DFT results

With BEEF-vdW, we obtain for Bi2As2STe5 (space group R3m) a cell volume per atom of 32 Å³/atom.
With r²SCAN, we obtain for Ag2Au (space group Immm) a cell volume per atom of 17 Å³/atom.
Calculations on Sc4ZrHg (space group #123) with GGA-PBEsol yield a cell volume per atom of 22 Å³/atom.
With optPBE-vdW, we obtain for Ca2Pd3Si (space group #166) (+2% biaxial strain in the (11-20) plane) a cell volume per atom of 19 Å³/atom.